Calculated properties

Crystal & Case & Theory & Remark & Result \\
\hline
amorphous Si$_2$N$_2$O (1.7 NH$_2$/nm², 3.4 OH/nm², 3.4 NH/nm²) & reaction N-H* + Hf(OtBu)4 → N-Hf(OtBu)3* + tBuOH (Hf(OtBu)4 = tetrakis(tert-butoxo)hafnium), A = 1.18 nm² per cell & r2SCAN+rVV10 & this method missed its lab check on barriers; a lower, reacted state exists; crowded by its periodic images; its edge-sharing tetrahedra may be unusually reactive; one patch of a glass that a learned potential made; the slab has a lower form & activation barrier (from the adsorbed state) 0.67 eV \\
bare W(110) & reaction Mo(cht)(CO)3 → C10H7MoO3* + H* (by C-H scission; Mo(cht)(CO)3 = tricarbonyl(cycloheptatriene)molybdenum) at a full inhibitor layer of butanal (bound by butanal → C4H7O* + ½ H2; 4.0 per nm²), 1.48 nm² cell & optB88-vdW//r2SCAN+rVV10 & not checked against measurements & transition-state energy (relative to the separated reactants) 2.07 eV; activation barrier (from the adsorbed state) 2.78 eV; shift of the transition-state energy by the inhibitor (inhibited less uninhibited surface, each at its best site) 6.78 eV \\
wurtzite CoO(0001) with 5.7 bridging OH per nm² (a model of native cobalt oxide) & reaction [C6H6N]* + MoO2Cl2 → Cl* + [C6H6N]MoO2Cl at a full inhibitor layer of aniline (bound by aniline + OH* → C6H6N* + H2O; 3.6 per nm²), less one molecule per cell,, cell footprint 1.40 nm², gas pressure set to 10 Pa & transition-state theory on rev-vdW-DF2//r2SCAN+rVV10 & not checked against measurements; an unconfirmed saddle; other bonds change too; this method nearly closes the oxide's gap; with estimated vibrations & log10 of the net rate per site in s⁻¹, ignoring competing reactions (250 °C) 1.6; log10 of the net rate per site in s⁻¹, ignoring competing reactions (400 °C) 4.1; log10 of the net rate per site in s⁻¹, ignoring competing reactions (550 °C) 4.1 \\
amorphous Al2O3 with 7.2 OH per nm² & reaction O-H* + MoO2(acac)2 → O-MoO2(acac)* + Hacac (MoO2(acac)2 = bis(acetylacetonato)dioxomolybdenum) at a full inhibitor layer of bis(dimethylamino)dimethylsilane (bound by SiMe2(NMe2)2 + H* → SiC4H12N* + C2H7N; 1.8 per nm²), 1.11 nm² cell & rev-vdW-DF2//r2SCAN+rVV10 & not checked against measurements; a higher saddle may lie on the way; an unconfirmed saddle; crowded by its periodic images; one patch of a glass that a learned potential made; the slab has a lower form & activation barrier (from the adsorbed state) 0.94 eV \\
α-cristobalite SiO2(101) with 4.9 single silanols per nm² & reaction O-H* + HfCl4 → O-HfCl3* + HCl at a full inhibitor layer of (dimethylamino)trimethylsilane (bound by SiMe3(NMe2) + H* → SiC3H9* + C2H7N; 2.5 per nm²), 1.63 nm² cell & ωB97M-V//r2SCAN+rVV10 & not checked against measurements; from a constrained structure, not a true saddle; the true top may be higher & transition-state energy (relative to the separated reactants) 0.15 eV; shift of the transition-state energy by the inhibitor (inhibited less uninhibited surface, each at its best site) 0.87 eV \\
bare Cu(111) surface & reaction Hf(NMe2)4 → Hf(NMe2)3* + NMe2* (Hf(NMe2)4 = tetrakis(dimethylamido)hafnium) at a full inhibitor layer of isopropanol (bound by iPrOH → C3H7O* + ½ H2; 3.4 per nm²), less one molecule per cell,, A = 1.48 nm² per cell & r2SCAN+rVV10 & not checked against measurements; the inhibitors move aside, over an unknown barrier & reaction energy (from the separated reactants to the adsorbed products) -0.02 eV \\
a-HfO$_2$ slab with 6.7 surface OH per nm² & reaction [C6H6N]* + GaCl3 → Cl* + [C6H6N]GaCl2 at a full inhibitor layer of aniline (bound by aniline + OH* → C6H6N* + H2O; 4.2 per nm²), less one molecule per cell,, A = 1.19 nm² per cell & HSE06-D3(BJ)//r2SCAN+rVV10 & not checked against measurements; in the adsorbed product the ligand only bridges to the surface; one patch of a glass that a learned potential made & reaction energy (from the separated reactants to the adsorbed products) -1.07 eV \\
bare TiN(100) & reaction ZrCp(NMe2)3 → Zr(NMe2)3* + C5H5* (ZrCp(NMe2)3 = (cyclopentadienyl)tris(dimethylamido)zirconium), 1.16 nm² cell & optB88-vdW//r2SCAN+rVV10 & r2SCAN+rVV10 missed its lab check on barriers; from a constrained structure, not a true saddle & transition-state energy (relative to the separated reactants) -1.17 eV \\
bare Mo(110) surface & reaction C3H10NSi* → CH3* + C2H7NSi* at a full inhibitor layer of hexamethyldisilazane (bound by SiMe3(NHSiMe3) → SiC3H10N* + SiC3H9*; 1.3 per nm²), A = 1.54 nm² per cell & RPBE//r2SCAN+rVV10 & r2SCAN+rVV10 missed its lab check on layers' densities and losses; the products may lie far above their lowest places & reaction energy (to the adsorbed products) 0.03 eV \\
Si$_{0.5}$Ge$_{0.5}$(100)-2×1 surface with one hydrogen atom bonded to each end of every dimer & reaction Ge-H* + Ru(EtCp)2 → Ge-Ru(EtCp)* + EtCpH (Ru(EtCp)2 = bis(ethylcyclopentadienyl)ruthenium), cell footprint 1.22 nm², gas pressure set to 10 Pa & transition-state theory on optB88-vdW//r2SCAN+rVV10 & not checked against measurements; one random arrangement of the alloy & Arrhenius activation energy of desorption of the gaseous product (250 °C) 1.26 eV; log10 of the rate constant of desorption of the gaseous product in s⁻¹ (250 °C) 7.5 \\
bare Ru(0001) & HfCl4 adsorbed on a full inhibitor layer of octylphosphonic acid (bound by OctPO3H2 → PC8H18O3* + ½ H2; 5.7 per nm²), 1.57 nm² cell & r2SCAN+rVV10 & - & shortest distance from the molecule's Hf to an inhibitor's H 3.16 Å; height of the precursor's Hf above the undisturbed layer's top heavy atom 2.3 Å; net Bader charge of the adsorbed molecule -0.03 e \\
NiSi(010) without adsorbates, in the Pnma convention that takes b as the shortest axis & tetrakis(dimethylamido)hafnium adsorbed on a full inhibitor layer of aniline (bound by aniline → C6H6N* + H*; 2.7 per nm²), cell footprint 1.13 nm², gas pressure set to 10 Pa & transition-state theory on rev-vdW-DF2//r2SCAN+rVV10 & not checked against measurements; the slab has a lower form; with estimated vibrations & log10 of the equilibrium fractional coverage by the intact molecule, ignoring reactions (250 °C) -7.1 \\
2×1 reconstruction of Si(100) with one NH$_2$ and one H coadsorbed on each dimer and NH$_2$ at the same end of every dimer in a row & reaction N-H* + HfCp(NMe2)3 → N-Hf(NMe2)3* + CpH (HfCp(NMe2)3 = (cyclopentadienyl)tris(dimethylamido)hafnium), A = 1.18 nm² per cell & optB88-vdW//r2SCAN+rVV10 & not checked against measurements & reaction energy (from the separated reactants to the adsorbed products) -0.57 eV; reaction energy (from the separated reactants to the separated products) 0.02 eV; reaction energy (from the separated reactants to the separated products, with the surface annealed) -0.13 eV; desorption energy of the gaseous product 0.59 eV \\
bare β-Mo2N(001) & reaction MoO2Cl2 → MoO2Cl* + Cl*, A = 1.44 nm² per cell & r2SCAN+rVV10 & not checked against measurements; its electronic state is in doubt; r2SCAN+rVV10's magnetism here may be an artefact; the slab has a lower form & reaction energy (from the separated reactants to the adsorbed products) -5.44 eV \\
amorphous InGaZnO4 with 6.9 OH per nm² & bis(ethylbenzene)molybdenum adsorbed, 1.16 nm² cell & rev-vdW-DF2//r2SCAN+rVV10 & not checked against measurements; an electron probably moves on adsorption; one patch of a glass that a learned potential made; the slab has a lower form & molecular adsorption energy (negative if bound) -1.25 eV \\